With r²SCAN, we obtain for substitutional Zn on Al sites at the (112)[1-10] symmetric tilt grain boundary of θ-phase CuAl₂ (one solute atom per 0.83 nm²) (remark: not checked against measurements) a ΔE_seg for the lowest-energy segregation site, bulk CuAl₂ substitutional reference (negative = attractive) of -0.32 eV.